compound  system  method  remark  activation energy of the reverse reaction from the separately adsorbed products [eV]
Si₂H₆* + F* → SiH₃SiH₂* + HF* on Mo(110) (7.1 F/nm² precoverage)  1.12 nm² cell  RPBE//rev-vdW-DF2  the layer rearranges into a higher form than its reference, and a lower one may exist; an adsorbed state may be short-lived; an adsorbate has partly split  1.68